DFT results

[PBEsol] (100) Zr₂PdH₂ surface (I4/mmm), film 9.5 angstroms in thickness: density of states within about 0.2 eV of the Fermi level = 0.728 states/eV per atom
[PBEsol+D3(BJ)] (001) In₂Al surface (C2/c), film 11.1 angstroms in thickness (remark: doubtful): density of states within about 0.2 eV of the Fermi level = 0.499 states/eV per atom
[TM] Ag (Fm-3m), (311) surface, 12.2 Å film: density of states within about 0.2 eV of the Fermi level = 0.275 states/eV per atom
[r2SCAN] (101̄0) MgYTl surface (P6̄2m), film 19.4 angstroms in thickness: density of states within about 0.2 eV of the Fermi level = 0.441 states/eV per atom